First-principles data

PBEsol predicts that Al2PN (P4/mmm) has a theoretical VBM–CBM gap of 0.00 eV. PBEsol gives MgZn4SSe4 (I-4m2) (remark: without LO-TO splitting) a maximum zone-center phonon frequency (no LO-TO splitting) of 342 cm⁻¹. HSE06 predicts that Rb4Pt2S2TeSe (Cm) (remark: doubtful) has an electron band mass of 0.58 m0. PBEsol predicts that CsRbOsO2F4 (Cm) (+1.5% (001) biaxial strain) (remark: without LO-TO splitting) has a maximum zone-center phonon frequency (no LO-TO splitting) of 929 cm⁻¹. optB88-vdW gives In2Al5P3As4 (R3m) a theoretical direct gap Eg,dir of 1.381 eV. HSE06 gives Cs2BaCl4 (I4/mmm) a theoretical direct gap Eg,dir of 5.871 eV. r2SCAN+SOC gives CaZrIr2 (P4/mmm) (-1.5% (001) biaxial strain) a theoretical VBM–CBM gap of 0.00 eV. r2SCAN predicts that Ti3Se2S4 (C2/m) has an average DOS within approximately ±0.4 eV of the Fermi level of 0.208 states/eV per atom. r2SCAN gives Ca2SiO4 (C2/c) an enthalpy of formation of -3.28 eV per atom. When Ca2SiO4 (β (larnite), P21/c) is measured, the formation enthalpy is -2255 kJ/mol (298.15 K). optB88-vdW predicts that GaGeSb2 (R-3m) has an average DOS within approximately ±0.2 eV of the Fermi level of 0.540 states/eV per atom and an avg. Fermi velocity vF of 10.65 10⁵ m/s. r2SCAN predicts that CaSnTe2 (P4/mmm) has a length of lattice vector a of 4.519 Å, a unit-cell edge length c of 6.384 Å, a D_calc of 5.273 g cm⁻³, an average nearest-neighbor distance of 3.192 Å, a d_min(Ca–first shell) of 3.192 Å and a longest center-to-vertex distance in the Ca coordination polyhedron of 3.195 Å. rVV10 predicts that Sr2CdI6 (C2/m) has a mh* (harmonic average over directions) of 0.602 m0, an isotropic shear modulus μ (Hill approximation) of 6.13 GPa, a Hill-averaged Young's modulus of 16.23 GPa and a Hill-averaged Poisson ratio of 0.324. HSE06 predicts that Mg2Co3Ga (R-3m) (-2% biaxial strain in the (0001) plane) has an average DOS within approximately ±0.2 eV of the Fermi level of 0.200 states/eV per atom, a spin polarization near EF of 28.01 % and a maximum site-projected spin moment of 2.013 μ_B. PBEsol gives Cu3In3SeS5 (P31m) a D_calc of 5.025 g cm⁻³, an average nearest-neighbor distance of 2.335 Å, a length of lattice vector a of 6.769 Å, a unit-cell edge length c of 6.449 Å and an average In-site bond length (4 nearest neighbors) of 2.522 Å. HLE17 predicts that TaSe4 (P4/mcc) has a theoretical VBM–CBM gap of 0.00 eV. MACE-MPA-0 (machine-learned potential) predicts that CsNaOsO4 (I-4) has a C44 of 2.22 GPa, a Hill-averaged Poisson ratio of 0.372, a longitudinal sound velocity vl (polycrystalline) of 2.367 km s⁻¹, a vt (polycrystal) of 1.068 km s⁻¹ and an elastic Debye temperature θD of 124.6 K.